Simulation summary

Mg3V2O8 (space group Cmce)
functional: r²SCAN
energy of formation: -2.86 eV/atom